r2SCAN ΔSCF on r2SCAN+rVV10 geometries run on surface of dried amorphous SiO₂, with exposed Si atoms under strain and 1.4 free OH per square nanometre, C atom (bonded to H and 2 C; one of 3 alike) of intact adsorbed pyridine, coverage 0.69 × 10¹⁴ cm⁻² (remark: not checked against measurements; one small patch, and a learned potential made the glass; the surface is metastable, as it has a lower form) finished: initial-state part of the C 1s shift (relative to C bonded to H and 2 C in gaseous pyridine, a mean over 3 such atoms) = 1.91 eV
PBEsol on HSE06 geometries run on HfO2 [Pca21], F on O's site next to Ti on Hf's site, charge -1, spin 1, on the O site with 3 Hf at a mean 2.10 Å, about C1 symmetry, nucleus: O with 3 Hf at 2.09 to 2.18 Å and 1 Ti at 2.23 Å, 2.23 Å from the atom with the most spin (remark: the electron may be partly the host's own) finished: a_iso(¹⁷O) = 1.56 MHz, anisotropic ¹⁷O hyperfine coupling constant b (A∥ = a + 2b) = 1.21 MHz, ¹⁷O nuclear quadrupole coupling e²Qq/h = -1.14 MHz, spin-up minus spin-down electron count in the atom's Voronoi cell = 0.041 electrons
r2SCAN + T-matrix run on 3C-silicon carbide, Si-site In (In_Si), in the q = -1 charge state (remark: not checked against measurements; the defect's scattering is probably a little low; a charged defect's resonance can depend on the cell's size) finished: first (lowest) phonon-scattering resonance frequency, from phase shifts, whether sharp or broad = 4.5 THz
RPBE//rev-vdW-DF2 run on the reaction CH3CH(CH3)OH* → CH3CH(CH3)O* + H* on Ru(0001) precovered with 1.9 (Cp) per nm², 1.59 nm² cell (remark: the clean surface's cell may differ in width) finished: change in transition-state energy from the clean surface, with both energies relative to the gas = 0.12 eV
r²SCAN run on diffusion of the interstitial Cu along the Σ13 (31-40) twin boundary in WC-type TaN (remark: not checked against measurements) finished: diffusion barrier along [0001] = 2.30 eV, diffusion barrier along [57̄20] = 8.11 eV
r²SCAN run on F on O's site in amorphous InGaZnO4, at an O site originally bonded to Zn at 1.96 Å, In at 2.03 Å, In at 2.08 Å (remark: a learned potential made the glass; not checked against measurements; one site in one model) finished: Fermi level, counted upwards from the conduction band minimum, at which the ion takes two electrons and parts into a neutral O vacancy and a distant ion (charge +1) = 0.41 eV
r2SCAN+rVV10 run on oxygen-modified NiSi(010) (initially bare, 3.5 adsorbed O/nm², Pnma indexing with b as the smallest lattice constant), reaction H2O(g) → O(surface) + H2(g), 1.13 nm² surface cell (remark: not checked against measurements; a rebuilt layer, which a real surface needn't reach; the starting surface has a lower form) finished: mean energy change of the reaction on going from zero to this coverage = -1.40 eV
r2SCAN ΔSCF on r2SCAN+rVV10 geometries run on surface-hydroxylated anatase TiO₂(001) (4.7 OH_t/nm²), surface O atom (bonded to 2 Ti, and to Ti of the adsorbate; 1.0 Å below the adsorbate-free surface's top heavy atom) beside the adsorbed product of the step O-H* + TiCl4 → O-TiCl3* + HCl, coverage 0.78 × 10¹⁴ cm⁻² (remark: its lab check passed, but had no case like this; the real surface's full reconstruction is left out; the product may have lower forms) finished: O 1s binding energy (referenced to the vacuum level of the adsorbate-free surface, calibrated to one measured line) = 535.93 eV, binding energy offset of the oxygen 1s photoemission peak from the substrate's own peak = 0.27 eV, O 1s CLS in the initial-state approximation, relative to the substrate peak = 0.13 eV, screening component of the substrate-referenced oxygen 1s binding-energy shift = 0.14 eV